Computed values

formula  symmetry  system  theory  remark  result
Ir(111)-(2×2) with 0.25 ML of O in fcc sites  -  Mo atom (bonded to 2 O and 2 Cl, and to O of the surface) of intact adsorbed MoO2Cl2, coverage 0.98 per nm²  PBEsol ΔSCF on r²SCAN+rVV10 geometries  its lab check passed, but had no case like this; its calibration, in a metal, may not carry over; a bond of the surface opens; less sure for a transition metal in a compound  Fermi-referenced Mo 3d5/2 XPS binding energy calibrated to a single measured peak 229.94 eV
regular network O atom close to the interface of amorphous Al2O3 on amorphous InGaZn4O7  -  1.4 Å into the amorphous InGaZn4O7 from interface 2, total charge +1, reaction: O-H → H on another O, sought towards the channel's middle  r²SCAN + harmonic transition-state theory  one path at one site in one model; only H's modes are counted; no tunnelling; not checked against measurements  H/D KIE for the reverse step at 125 °C 3.6; H/D KIE for the reverse step at 400 °C 2.4
B substituting for Si at the coincidence interface of tetragonal WSi2(110) with Ti-terminated TiN(111)  -  substituting for Si 0.5 Å from the interface plane, one solute atom per 0.71 nm², matched at 4:9 surface cells, rotated by 0.2°, TiN strained by 1.2% and 0.4%  r²SCAN  not checked against measurements; an idealized interface, with no sites tried inside the TiN  segregation energy relative to a substitutional site in bulk WSi2 (negative = favorable segregation) -0.44 eV
aqueous oxidation of the Si-H bond of Si(OSiH3)2(SiH3)-H (a cluster model of silicon's native oxide) by HO2⁻  -  3 further explicit waters, etchant at 1 mol/L, multistep oxidation  ωB97M-V/SMD//B3LYP-D4  this method missed its lab check  free energy of the pre-reaction complex with respect to the isolated reactants at 25 °C 27.5 kJ mol⁻¹; Gibbs energy of the addition intermediate at 25 °C measured from the isolated reactants -8.7 kJ mol⁻¹; ΔG(TS2) vs. separated reactants (O–H formation, Si–H and O–O scission, H transfer, 25 °C) 48.4 kJ mol⁻¹; Gibbs energy ΔG of the post-reactive complex relative to the reactants at infinite separation (25 °C) -468.3 kJ mol⁻¹
bare Mo(110) versus amorphous Si3N4 with 4.3 NH2 and 4.3 NH per nm²  -  initial uptake of MoCl5 after the inhibitor benzenethiol (100 Pa; a layer with a one-molecule gap in each cell wherever it stays), precursor at 10 Pa  transition-state theory on r²SCAN+rVV10 (no better than guessing on published processes)  this method missed its lab check on sticking probabilities; first steps on ideal surfaces, not a film's selectivity; one patch of a glass that a learned potential made; the slab has a lower form; this approach missed its lab check on selectivity; uptake on Mo(110) may be too high; uptake on Si3N4 may be too high  orders of magnitude by which uptake on Mo(110) is faster than on Si3N4 at 250 °C 0.0; orders of magnitude by which uptake on Mo(110) is faster than on Si3N4 at 400 °C 0.1; orders of magnitude by which uptake on Mo(110) is faster than on Si3N4 at 550 °C 1.4
neutral Ge–Si bond hydrolysis in GeH(GeH3)(SiH3)–SiH3 (SiGe cluster model) in water  -  3 further explicit waters, in pure water, direct path with no adduct  r²SCAN-D4/SMD//B3LYP-D4  this method missed its lab check  free energy of the pre-reaction complex with respect to the isolated reactants at 25 °C 18.9 kJ mol⁻¹; free energy ΔG at 25 °C of the first activated complex, in which Ge-O forms as Ge-Si breaks, taking the separated reactants as zero 200.6 kJ mol⁻¹; Gibbs energy with respect to the infinitely separated reactants of the intermediate with the bond cleaved and a new group attached to the centre at 25 °C 188.1 kJ mol⁻¹; Gibbs energy ΔG of the post-reactive complex relative to the reactants at infinite separation (25 °C) 36.8 kJ mol⁻¹
rhombohedral (R3m) InGaZnO4 in which 4% of the In is replaced by Al ([Al] = 4.9×10²⁰ cm⁻³)  -  crystal with Ga and Zn in separate layers, periodic array of neutral dopants, at the undoped r2SCAN lattice, no spin-orbit coupling  r²SCAN  not checked against measurements  conduction-band velocity normalised to the undoped value, after correction for supercell folding, at the energy to which one electron per dopant would fill the band 0.99; spectral weight of the unfolded conduction band at the hypothetical EF for n = N_dopant 99 %; fraction of conduction-band weight on aluminum at the level one electron per dopant would fill to 0.3 %; projected weight of the undoped conduction band on the atom to be replaced, at the level one electron per dopant would reach 1.2 %
stack of MoSe2, WSe2 and WSe2 (bottom to top) in AbA BcB CbC stacking  -  sites lettered from the bottom, anions in capitals, strained to a common lattice  LDA  not checked against measurements  interlayer spacing between layers 1 and 2 from the bottom (nearest atomic planes) 3.066 angstrom; interlayer spacing between layers 2 and 3 from the bottom (nearest atomic planes) 3.066 angstrom
cubic Si (silicon)  Fd-3m, no. 227  C_i at the undissociated 60° dislocation core, Burgers vector 1/2⟨110⟩, line along ⟨110⟩, glide plane (111), core structure: glide set, with a 5/7 ring and its core atoms paired along the line, one defect per 15.4 Å of line  dielectric-dependent r²SCAN hybrid on r²SCAN geometries  the same calculation in r2SCAN missed its lab check  binding energy to the dislocation in charge state 0 (positive = attractive) 1.97 eV
Ga+Ta co-substituted ZrO2 with the tetragonal P42/nmc structure (cation-site fractions: 6.25% Ga, 6.25% Ta)  -  stress-free, one quasi-random Zr28Ga2Ta2O64 cell  PBEsol  not checked against measurements; the cell is held, and may deform if free  tr(ε∞)/3 5.53
amorphous HfO2 with 6.7 OH per 100 Å² of surface  -  reaction C3H9OSi* + H2O → C3H10OSi + OH* at a full inhibitor layer of methoxytrimethylsilane (bound by SiMe3(OMe) + H* → SiC3H9* + CH4O; 2.5 per nm²), 1.19 nm² cell  r²SCAN+rVV10  one patch of a glass that a learned potential made  dTS(H–O) of the bond formed in the reaction 1.13 angstrom; dTS(O–Hf) of the bond formed in the reaction 2.08 angstrom; dTS(O–H) of the bond cleaved in the reaction 1.27 angstrom; dTS(O–Hf) of the bond cleaved in the reaction 2.43 angstrom; lower bound for the imaginary normal-mode frequency of the first-order saddle point 250 1/cm; ΔZPE‡ relative to the separated reactants 0.01 eV
initially bare Rh(111), after adsorbing 16.1 H per nm²  -  0.75 nm² cell  r²SCAN+rVV10  r2SCAN+rVV10's magnetism here may be an artefact; this method missed its lab check on level shifts  surface work function 5.27 eV; modification-induced work function change, ΔΦ 0.03 eV
gaseous SeH(vinyl)⁻  -  doublet, anion of: hydrido(vinyl)selenium  ωB97X-D3(BJ)  the ion is at best metastable  center-to-ligand Se-H separation 1.464 angstrom; center-to-ligand Se-C separation 2.630 angstrom; C-Se-H bond angle 80 °
adlayer of MoCp on Mo(321)  -  1.67 nm² cell  rev-vdW-DF2  -  Φ(θ = 0.6 nm⁻²) 4.23 eV; adsorbate Bader charge, averaged over the adlayer, at 0.6 adsorbates/nm² -0.04 e; Φ(θ = 1.2 nm⁻²) 3.95 eV; adsorbate Bader charge, averaged over the adlayer, at 1.2 adsorbates/nm² -0.15 e; Φ(θ = 1.8 nm⁻²) 3.86 eV; adsorbate Bader charge, averaged over the adlayer, at 1.8 adsorbates/nm² -0.14 e
clean (-111) surface of monoclinic ZrO2  -  ordered monolayer of the thiol C12H10S (R-SH → RS* + H*, R = biphenyl-4-yl, H* on a surface anion), 4.51 molecules per nm², 2 per cell  rev-vdW-DF2  this kind of calculation missed its lab check; such tilts were far too large; protons moved, so the layer isn't quite the equation's product  avg. tail tilt vs. surface normal 28 °
F atom elimination upon electron attachment to isolated CF3CF2CH3 yielding CH3CF2CF2⁻ as fragments held weakly together  -  parent molecule: 1,1,1,2,2-pentafluoropropane  ωB97M-V//ωB97X-D3(BJ)  not checked against measurements  minimum energy thermochemically required for the reaction at 0 K 3.89 eV
Ge–H bond oxidation in Ge(GeH3)(OH)2-H (Ge cluster model) by aqueous HO2⁻  -  3 further explicit waters, etchant at 1 mol/L, multistep oxidation  ωB97M-V/SMD//B3LYP-D4  this method missed its lab check  electronic energy change on forming the reactant complex from the isolated reactants -50.0 kJ mol⁻¹; TS1 electronic energy relative to infinitely separated reactants (Ge-O bond forming, H transferring) -28.9 kJ mol⁻¹; electronic energy ΔE of the addition intermediate referenced to the free reactants -48.9 kJ mol⁻¹; electronic energy of the exit-channel complex relative to the separated-reactant asymptote -437.7 kJ mol⁻¹
interstitial N2 molecule in a-InGaZnO of composition In:Ga:Zn = 2:1:1  -  at a site beside a void where it rests at charge 0 as an N2 molecule, with N bonded to In at 2.43 Å, and N bonded to no metal, Fermi level at the conduction band minimum, against N2 gas  DD-PBE0  a learned potential made the glass; not checked against measurements; without dispersion; one site in one model  formation energy in charge state 0 2.09 eV
gaseous NbI5  -  10 Pa in 100 Pa of N2  PBE0-D3(BJ)  not checked against measurements  base-10 logarithm of the equilibrium fraction of formula units that are monomeric at 100 °C 0.0; base-10 logarithm of the equilibrium fraction of formula units that are monomeric at 200 °C 0.0; base-10 logarithm of the equilibrium fraction of formula units that are monomeric at 300 °C 0.0; base-10 logarithm of the equilibrium fraction of formula units that are monomeric at 400 °C 0.0
fourth intermediate in the aqueous cleavage of the Si-O bond of Si(OSiH3)2(NH2)-OSiH3 (a cluster model of silicon oxynitride) by HF  -  3 further explicit waters, etchant at 1 mol/L, associative path; at this point: adduct  ωB97M-V/SMD//B3LYP-D4  -  Wiberg bond index of the Si–O bond to the leaving group 0.35; IAO-derived charge of the silicon center 1.84 e; IAO partial charge of the leaving oxygen atom -0.83 e; Wiberg bond index (WBI) for the new Si-F bond 0.51
gas-phase reaction WOCl2 → WCl2 + O  -  -  a collision-limit estimate on r²SCAN-D4//PBE0-D3(BJ) with Lindemann falloff  not checked against measurements; a ground state's spin is unsure  decadic logarithm of the maximum rate coefficient in s⁻¹ at 300 °C in 100 Pa of N2 -53.2
amorphous InGaZnO4  -  O atom (bonded to 1 In, 1 Ga and 1 Zn; 2.23 Å from the defect) at interstitial H (charge +1; as a hydroxyl; nearest metals Zn at 2.4 Å, Ga at 2.5 Å, In at 2.8 Å, In at 2.9 Å and Zn at 2.9 Å)  LAK on r²SCAN geometries  such values missed their lab check; a learned potential made the glass; includes a lasting rearrangement of the glass  ¹⁷O NMR quadrupolar coupling parameter C_Q 4.87 MHz
amorphous In-Ga-Zn-O (In:Ga:Zn = 3:2:1)  -  In atom (neighbours O at 2.10, 2.16, 2.17, 2.19 and 2.22 Å; nearest metal Zn at 2.94 Å; 4.79 Å from the defect) at an O vacancy (charge +1; the missing O was bonded to 3 In and 1 Ga; nearest metals In at 1.6 Å, Ga at 2.0 Å, In at 2.5 Å, In at 2.7 Å and Zn at 3.3 Å)  HSE06 on r²SCAN geometries  not checked against measurements; a learned potential made the glass; it may ionize in a larger cell; this method's Ga and In couplings were 30 to 70% too small in two measured radicals; the isotropic part lacks core polarization; this form is never the stable one in HSE06  a_iso(¹¹⁵In) 273 MHz; ¹¹⁵In hyperfine interaction along the principal axis of weakest coupling 271 MHz; principal value of A(¹¹⁵In) with the second-largest magnitude 272 MHz; ¹¹⁵In HFCC (largest-magnitude principal component) 274 MHz
gaseous Ti(SH)  -  name: (sulfanyl)titanium  ωB97M-V//ωB97X-D3(BJ)  not checked against measurements  first adiabatic ionization energy 6.60 eV; EA_v 1.04 eV; adiabatic electron affinity EA_ad 1.09 eV; vertical electron detachment energy of the anion 1.13 eV
amorphous In-Ga-Zn-O (In:Ga:Zn = 10:1:1)  -  O atom (neighbours In at 2.07 Å (which has 5 O), In at 2.10 Å (6 O), In at 2.10 Å (6 O)), defect-free, quenched sample 2, 1 eV broadening, energy scale calibrated to ZnO's measured peak  LAK with a full core hole on r²SCAN geometries  such values missed their lab check; a learned potential made the glass  O K-edge XANES onset energy at σ = 0.25 Mb 531.40 eV; O K-edge XAS centroid (528–548 eV) 537.94 eV; X-ray absorption peak energy Ep (O K edge, 1st of 2 peaks) 533.5 eV; E_peak (O K-edge XAS, 2nd of 2 peaks) 538.9 eV
AlN (aluminum nitride)  -  vacancy–hydrogen defect pair (V_N–H_i), charge +1, spin 1/2, about C1 symmetry, nucleus: N with 4 Al at 1.85 to 1.90 Å, 1.85 Å from the atom with the most spin, mean of 2 alike  DD-PBE0 on HSE06 geometries  this charge is never the stable one  ¹⁴N isotropic hyperfine coupling constant 14.3 MHz; axial part b of the ¹⁴N hyperfine interaction (A∥ = a_iso + 2b) 1.94 MHz; site spin magnetisation (Voronoi-cell integration) 0.042 electrons
the gas-phase reaction Mg(OH)2 → Mg(OH) + OH  -  -  r²SCAN-D4//PBE0-D3(BJ)  not checked against measurements  enthalpy of bond dissociation at 298 K 433.0 kJ mol⁻¹
polar orthorhombic (Pca21) ZrO2 with Sc on 6.25% of the cation sites and compensating vacancies on 1.56% of the O sites  -  clamped to the polar phase's (001) plane at +1% biaxial strain, in its own lowest orientation, one quasi-random Zr30Sc2O63 cell  HSE06 on r²SCAN+rVV10 geometries  not checked against measurements  calculated band gap Eg (counting any defect levels) 4.95 eV
amorphous In-Ga-Zn-O (In:Ga:Zn = 4:2:3)  -  Ga atom (bonded to 4 O at 1.83 to 1.87 Å), defect-free, quenched sample 5  r²SCAN  such values missed their lab check; a learned potential made the glass  ⁷¹Ga quadrupole coupling constant (C_Q) -9.0 MHz; quadrupole asymmetry parameter η 0.78
reaction in which H2O2 in water oxidizes the silicon–germanium bond of the SiGe model cluster SiH2(OH)-Ge(GeH3)3  -  3 further explicit waters, etchant at 1 mol/L, multistep oxidation  LC-ωPBE-D3(BJ)/SMD//B3LYP-D4  this method missed its lab check; the change with temperature is unreliable; ωB97M-V's barriers for Ge and SiGe are far above those from measured etch rates  log₁₀(k_TST/s⁻¹) per bond (80 °C, [etchant] = 1 M) -4.4
reaction O2CH⁺(g, rearranged) → HCO⁺(g) + O(g)  -  parent molecule: the neutral radical of the formato ligand  ωB97M-V//ωB97X-D3(BJ)  not checked against measurements  energy change on dissociation at 0 K 5.02 eV
Ge (germanium)  -  substitutional oxygen dopant, charge -2, O relaxed off the site, like an interstitial beside a vacancy, no free-carrier scattering, 1e20 defects/cm³  r²SCAN + T-matrix and Boltzmann transport  this method missed its lab check on dopants that give free carriers; rough, as its electronic state depends on the k-points; rough, as an atom is too loosely held to be harmonic; sensitive to a small gap between the defect's levels  average inverse relaxation time for phonon-defect scattering at 0.5 THz (mass term only) 0.0065 ns⁻¹; average inverse relaxation time for phonon-defect scattering at 1 THz (mass term only) 0.11 ns⁻¹; average inverse relaxation time for phonon-defect scattering at 1.5 THz (mass term only) 0.61 ns⁻¹; average inverse relaxation time for phonon-defect scattering at 2 THz (mass term only) 3.6 ns⁻¹; average inverse relaxation time for phonon-defect scattering at 3 THz (mass term only) 23 ns⁻¹; average inverse relaxation time for phonon-defect scattering at 4 THz (mass term only) 32 ns⁻¹